DFT results

With DFT (r2SCAN), we obtain for Ga-site In (In_Ga) (6-fold site) in Ga2O3 (space group #194) (1/16 substitution) a calculated maximum gap around the Fermi energy of 2.699 eV and a calculated E_LUMO − E_HOMO of 2.699 eV. As measured, undoped Ga2O3 (C2/m) has a band gap of 4.8 eV (approximate).
Calculations on YGa (space group #63) with hybrid DFT (HSE06) yield a N(E) within ~0.4 eV of EF of 0.548 states/eV per atom.
With DFT-PBEsol, we obtain for CsGaSe2 (space group #15) (remark: doubtful) an electron effective mass m* of 0.62 mₑ.
Calculations on Rh2Pt4In3Sn5 (space group Pm) with PET-OMat-S (machine-learned potential) yield a bulk modulus K of 103 GPa.
With DFT (r2SCAN), we obtain for HfZr5C4N2 (space group #12) an E_f of -1.4 eV atom⁻¹.
Calculations on Th5Pb4 (space group #193) with r2SCAN+SOC yield a N(E) within ~0.4 eV of EF of 0.759 states/eV per atom.
Calculations on the In3SbTe2(100) surface (space group #71) (4.3 Å thick film) with r2SCAN+SOC (remark: doubtful) yield an electron work function of 4.5 eV.
Calculations on a neutral S vacancy (Vac_S) (next to 2 Pt and 1 V) in VPtS4 (space group #12) (supercell of 36 atoms) with rVV10 yield a N(E) within ~0.4 eV of EF of 0.397 states/eV per atom, a spin polarization near the Fermi level of 45.08 %, a total spin magnetic moment of the cell of 6.203 μB and a max. atomic spin moment ms of 1.222 μB.
Calculations on neutral antisite Y on the Au sublattice (Y_Au) in Y4AuAg3 (space group #123) (supercell of 32 atoms) with DFT (r2SCAN) yield a N(E) within ~0.4 eV of EF of 0.831 states/eV per atom.
Calculations on a (010) slab of Ca2PdAu (about 9 Å thick, orientation given in the ordered crystal's axes, with platinum in place of the outermost gold) with DFT-PBEsol yield a nearest-neighbor distance averaged over all atoms of 2.817 angstrom, a geometric thickness (center to center of the outermost atoms) of 6.603 angstrom and a minimum distance d_min from a substitution site to any atom in the rest of the slab of 2.736 angstrom.
Calculations on a neutral Si vacancy (V_Si) (site 1 of 2) in In2SiO5 (space group #2) (supercell of 32 atoms) with hybrid DFT (HSE06) yield a calculated maximum gap around the Fermi energy of 2.776 eV, a calculated E_LUMO − E_HOMO of 2.776 eV, a total spin magnetic moment of the cell of 4 μB and a max. atomic spin moment ms of 0.927 μB.
Calculations on MgZnGeSi2O8 (space group Cm) with r2SCAN+D3(BJ) (remark: doubtful: it includes the strain energy of another functional's geometry) yield an enthalpy of mixing ΔH_mix from the C2/m end members Zn2GeSi2O8 and Mg2GeSi2O8 of 0.287 meV per atom.